Bi1 S6 Sb3, 2D sheet, at the lattice parameters of BiSb₃Se₆; DFT-LDA (remark: doubtful); ionization potential: 6.22 eV
Cl4 Mg1 Ni1, 2D sheet; DFT (PBEsol); ionization potential: 6.72 eV
C2 Nb1 Sb1, 2D sheet, +2.4% in-plane uniaxial strain perpendicular to the shortest lattice vector, other dimensions fixed; PBE+SOC (remark: doubtful); ionization potential: 5.69 eV
gallium telluride, 2D sheet; HSE06@PBE; ionization potential: 5.67 eV
Pt1 S1 Se1, 2D sheet; WC (remark: doubtful); ionization potential: 6.26 eV
bismuth selenide, 2D sheet; HSE06 hybrid DFT; ionization potential: 6.36 eV
calcium iodide, 2D sheet; DFT (PBEsol); ionization potential: 6.67 eV
AlIn4GaS6, sheet, on the lattice of AlIn4GaSe6; HSE06@PBE (remark: doubtful); ionization potential: 6.48 eV
S1 Se1 Zr1, 2D sheet, in-plane strain: +1%, biaxial; DFT (PBE) (remark: doubtful); ionization potential: 5.89 eV
Hf3 S8 Zr1, 2D sheet; HSE06 hybrid DFT; ionization potential: 7.01 eV
Ga2 S1 Se1, 2D sheet, +2% uniaxial strain along the shortest lattice vector; PW91 (remark: doubtful); ionization potential: 5.91 eV
S4 Sn1 Zr1, 2D sheet; HSE06 hybrid DFT; ionization potential: 7.16 eV
lead(II) oxide, 2D sheet; HSE06@PBE; ionization potential: 5.69 eV
W2MoS5Se, sheet, -0.5% uniaxial strain along a shortest lattice vector; HSE06@PBE (remark: doubtful); ionization potential: 5.94 eV
arsenic trisulfide, 2D sheet; HSE06@PBE; ionization potential: 6.01 eV
GaN, sheet; HSE06@PBE; ionization potential: 6.21 eV